Computed values

gas-phase electron–SbO$_2$Br collision process yielding the SbOBr⁺ fragment ion, a neutral O atom and 2 free electrons by r²SCAN-D4//ωB97X-D3(BJ) (remark: not checked against measurements) -> E$_{th}$ (thermochemical, 0 K) 12.07 eV
gas-phase dissociative ionization e⁻ + GaBr3(NHMe2) → GaBr3⁺ + HNMe2 + 2 e⁻ by r²SCAN-D4//ωB97X-D3(BJ) (remark: not checked against measurements) -> E$_{th}$ (thermochemical, 0 K) 11.73 eV
gas-phase ion-pair formation e⁻ + Si(OMe)(OEt) → Si(OMe)⁺ + OEt⁻ + e⁻ by ωB97M-V//ωB97X-D3(BJ) (remark: not checked against measurements) -> E$_{th}$ (thermochemical, 0 K) 9.25 eV
gas-phase dissociative electron attachment e⁻ + 4-NCC6H4NH2 → C6H6N (SMILES Nc1cc[c]cc1) + CN⁻, parent molecule: 4-aminobenzonitrile by B2GP-PLYP-D3(BJ)//ωB97X-D3(BJ) (remark: not checked against measurements) -> E$_{th}$ (thermochemical, 0 K) 2.15 eV
the gas-phase dissociative electron attachment e⁻ + Hdmae → (CH3)2NCH2CH2 + OH⁻, parent molecule: 2-dimethylaminoethanol by B2GP-PLYP-D3(BJ)//ωB97X-D3(BJ) (remark: not checked against measurements) -> E$_{th}$ (thermochemical, 0 K) 2.23 eV
H-loss channel forming B(NH$_2$)$_2$⁻ in DEA to gaseous BH(NH$_2$)$_2$ by CCSD(T)//ωB97X-D3(BJ) (remark: not checked against measurements) -> E$_{th}$ (thermochemical, 0 K) 4.41 eV
electron-induced heterolysis TaF$_2$(OH) → TaF$_2$⁺ + OH⁻ in the gas phase by r²SCAN-D4//ωB97X-D3(BJ) (remark: not checked against measurements) -> E$_{th}$ (thermochemical, 0 K) 11.77 eV
gas-phase dissociative attachment (e + V(SH)$_2$ → SH + V(SH)⁻) by CCSD(T)//ωB97X-D3(BJ) (remark: not checked against measurements) -> E$_{th}$ (thermochemical, 0 K) 2.44 eV
gas-phase dissociative ionization e⁻ + ZrCl2(OMe)2 → ZrCl(OMe)2⁺ + Cl + 2 e⁻ by PBE0-D3(BJ)//ωB97X-D3(BJ) (remark: not checked against measurements) -> E$_{th}$ (thermochemical, 0 K) 11.51 eV
Br-loss channel forming GeCl⁻ in DEA to gaseous GeClBr by r²SCAN-D4//ωB97X-D3(BJ) (remark: not checked against measurements) -> E$_{th}$ (thermochemical, 0 K) 2.16 eV
gas-phase dissociative ionization e⁻ + CrO2Me2 → CrO2Me + CH3⁺ + 2 e⁻ by r²SCAN-D4//ωB97X-D3(BJ) (remark: not checked against measurements; the double hybrid and the other functionals disagree) -> E$_{th}$ (thermochemical, 0 K) 12.58 eV
the gas-phase dissociative ionization e⁻ + RuCpH → RuCp⁺ + H + 2 e⁻ by PBE0-D3(BJ)//ωB97X-D3(BJ) (remark: not checked against measurements) -> E$_{th}$ (thermochemical, 0 K) 8.81 eV
gas-phase electron–CF$_3$I collision process yielding the CF$_2$I⁺ fragment ion, a neutral F atom and 2 free electrons by PBE0-D3(BJ)//ωB97X-D3(BJ) -> E$_{th}$ (thermochemical, 0 K) 13.13 eV
gas-phase dissociative electron attachment e⁻ + Zn(CH2SiMe3)Cl → Zn(CH2SiMe3)⁻ + Cl by ωB97M-V//ωB97X-D3(BJ) (remark: not checked against measurements) -> E$_{th}$ (thermochemical, 0 K) 3.59 eV
gas-phase electron–BCl$_2$(PH$_3$) collision process yielding the BCl(PH$_3$)⁺ fragment ion, a neutral Cl atom and 2 free electrons by CCSD(T)//ωB97X-D3(BJ) (remark: not checked against measurements) -> E$_{th}$ (thermochemical, 0 K) 11.22 eV
fragmentation of a free Ag(OH) molecule into Ag⁺ + OH⁻ by inelastic electron scattering by B2GP-PLYP-D3(BJ)//ωB97X-D3(BJ) (remark: not checked against measurements) -> E$_{th}$ (thermochemical, 0 K) 8.12 eV